Task: estimate the WC result for the W-Mo compound W2Mo in No. 139.
Answer: density of states within about 0.2 eV of the Fermi level 0.521 states/eV per atom

Task: estimate the PBE+D3(BJ) result for a two-dimensional (2D) nanosheet of tantalum vanadium sulfide (TaVS5) in No. 25 (2 layers thick).
Answer: density of states within about 0.2 eV of the Fermi level 0.261 states/eV per atom

Task: estimate the SCAN result for the (111) surface of L12 AuCu3 in Pm-3m (8.6 Å film).
Answer: density of states within about 0.2 eV of the Fermi level 0.271 states/eV per atom

Q: What does PBEsol give for the (11-20) surface of AgAl in R-3m (4.4 Å film)?
A: The density of states within about 0.2 eV of the Fermi level is 0.678 states/eV per atom.

Task: estimate the optB86b-vdW result for the Ge2 Si4 W3 (100) surface in No. 42 (6.9 Å slab).
Answer: density of states within about 0.2 eV of the Fermi level 0.709 states/eV per atom

Q: What does PBEsol give for the C1 N1 Nb1 W1 (11-20) surface in No. 156 (5.8 Å slab)?
A: The density of states within about 0.2 eV of the Fermi level is 0.630 states/eV per atom.

Task: estimate the PBEsol result for the (001) surface of PdPtTe2 in C2/m (20.3 Å film).
Answer: density of states within about 0.2 eV of the Fermi level 0.548 states/eV per atom

Task: estimate the vdW-DF-C09 result for a (0001) surface slab of Ag (with a thickness of about 14 Å).
Answer: density of states within about 0.2 eV of the Fermi level 0.297 states/eV per atom